Simulation summary

* amorphous InGaZnO4, O atom (bonded to 4 Zn at 1.93 to 2.12 Å), defect-free, quenched sample 8: HSE06 on r²SCAN geometries (remark: such values missed their lab check; a learned potential made the glass) nuclear quadrupole coupling constant C_Q of ¹⁷O 3.56 MHz